First-principles data

At the BLYP level, the (100) face of TiNiGeSi (space group Pmn2<sub>1</sub>) (film 7.7 angstroms in thickness) shows a work function of 3.80 eV. According to DFT (LDA), the (010) face of TaNbP<sub>2</sub> (space group Imm2) (film 6.7 angstroms in thickness) has a work function of 4.72 eV. At the DFT (LDA) level, the (10-10) face of Sc<sub>2</sub>VN<sub>3</sub> (space group P-3m1) (film 7.9 angstroms in thickness) shows a work function of 3.16 eV. According to DFT-PBE, the (001) face of Na<sub>4</sub>IrO<sub>4</sub> (space group I4/m) (film 9.4 angstroms in thickness) has a work function of 3.21 eV. At the DFT-PBEsol level, the (010) surface of Ni3Te2 (space group P21/m) (5.6 Å film) shows a work function of 4.63 eV. According to DFT-PBEsol, the (11-20) face of PtSeTe (space group P3m1) (film 9.8 angstroms in thickness) has a work function of 5.02 eV. At the rVV10 level, an atomically thin sheet of SnCuO<sub>2</sub> (space group P4mm) (number of layers: 2) (remark: doubtful) shows a work function of 5.40 eV. According to DFT (LDA), the (010) face of TiNbO<sub>4</sub> (space group Cmmm) (film 10.0 angstroms in thickness) has a work function of 4.43 eV. According to DFT (LDA), the (001) surface of ZrTa2C3 (space group I4/mmm) (13.5 Å film) has a work function of 3.83 eV. According to DFT-PBE, the (110) surface of IrO2 (space group Pa-3) (5.2 Å film) (remark: doubtful: the cells may differ in a second way, such as a distortion that only some of them made, so their differences needn't come from the stated change) has a work function of 5.36 eV. At the WC level, the (100) surface of TiRuO4 (space group Cmmm) (12.9 Å film) shows a work function of 5.84 eV. In the lab, VC (Fm-3m) shows a work function of 3.8 eV. According to revPBE, the (001) face of rock-salt vanadium monocarbide (film 18.5 angstroms in thickness) has a work function of 4.08 eV. Experimentally, the (111) surface of Cu (Fm-3m) has a work function of 4.94 eV (fcc, single crystal, (111) face, photoemission). According to PBE+D3, the (111) face of Cu (copper) (space group Fm-3m) (film 12.6 angstroms in thickness) has a work function of 4.86 eV. According to DFT (r2SCAN), the (110) surface of TiAu4 (space group I4/m) (13.7 Å film) has a work function of 4.98 eV. According to BLYP, the (001) surface of PdNi5Al6 (space group C2/m) (12.3 Å film) has a work function of 4.09 eV. At the DFT (LDA) level, the (11-20) surface of PtNiAl3 (space group P3m1) (6.2 Å film) shows a work function of 4.86 eV.